{"formula": "gas-phase dissociative ionization e⁻ + CrO2HEt → CrO2H⁺ (rearranged) + C2H5 + 2 e⁻", "xc": "PBE0-D3(BJ)//ωB97X-D3(BJ)", "remark": "not checked against measurements; the double hybrid and the other functionals disagree", "thermochemical threshold energy at 0 K [eV]": 9.35}
{"formula": "gas-phase ionizing electron–VH4 collision yielding H + VH3⁺ + 2e with the ion in a rearranged structure", "xc": "CCSD(T)//ωB97X-D3(BJ)", "remark": "not checked against measurements", "thermochemical threshold energy at 0 K [eV]": 8.71}
{"formula": "gas-phase ion-pair formation e⁻ + c-C4HF7 → c-C4F7⁺ + H⁻ + e⁻", "case": "parent molecule: heptafluorocyclobutane", "xc": "B2GP-PLYP-D3(BJ)//ωB97X-D3(BJ)", "remark": "not checked against measurements", "thermochemical threshold energy at 0 K [eV]": 13.81}
{"formula": "gas-phase ion-pair formation e⁻ + SeH(NHMe) → SeH⁻ + NHMe⁺ (rearranged) + e⁻", "xc": "ωB97M-V//ωB97X-D3(BJ)", "remark": "not checked against measurements", "thermochemical threshold energy at 0 K [eV]": 6.02}
{"formula": "gas-phase reaction e + CHFBr2 → CHFBr + Br⁺ + 2e", "xc": "r²SCAN-D4//ωB97X-D3(BJ)", "thermochemical threshold energy at 0 K [eV]": 14.47}
{"formula": "ionizing electron–ZnH(CF3) collision producing ZnH + CF3⁺ + 2e in the gas phase", "xc": "PBE0-D3(BJ)//ωB97X-D3(BJ)", "remark": "not checked against measurements", "thermochemical threshold energy at 0 K [eV]": 12.04}
{"formula": "gas-phase electron-impact dissociative ionization e + MoFCl5 → MoFCl4⁺ + Cl + 2e", "xc": "B2GP-PLYP-D3(BJ)//ωB97X-D3(BJ)", "remark": "not checked against measurements", "thermochemical threshold energy at 0 K [eV]": 10.65}
{"formula": "electron-attachment-induced CO loss from gas-phase Ru(CO)2(N2) giving Ru(CO)(N2)⁻", "xc": "PBE0-D3(BJ)//ωB97X-D3(BJ)", "remark": "not checked against measurements", "thermochemical threshold energy at 0 K [eV]": 0.57}
{"formula": "the gas-phase dissociative ionization e⁻ + ZnEtI → ZnI⁺ + C2H5 + 2 e⁻", "xc": "ωB97M-V//ωB97X-D3(BJ)", "remark": "not checked against measurements", "thermochemical threshold energy at 0 K [eV]": 11.10}
{"formula": "gas-phase dissociative electron attachment e⁻ + Te(SiMe3)2 → Te(SiMe3)⁻ + SiMe3", "xc": "B2GP-PLYP-D3(BJ)//ωB97X-D3(BJ)", "remark": "not checked against measurements", "thermochemical threshold energy at 0 K [eV]": 0.86}
{"formula": "gas-phase dissociative electron attachment e⁻ + IrMe(CO)2 → Ir(CO)2 + CH3⁻", "xc": "PBE0-D3(BJ)//ωB97X-D3(BJ)", "remark": "not checked against measurements", "thermochemical threshold energy at 0 K [eV]": 2.46}
{"formula": "gas-phase electron-impact dissociative ionization e + HCHO → HCO⁺ + H + 2e", "xc": "PBE0-D3(BJ)//ωB97X-D3(BJ)", "remark": "not checked against measurements", "thermochemical threshold energy at 0 K [eV]": 12.01}